Simulation summary

Within r²SCAN, a (1 1 1)-oriented surface of DyHoErYO₆ [Ibca, no. 73] (remark: 4f levels left out) is found to have an ionization potential of 5.70 eV.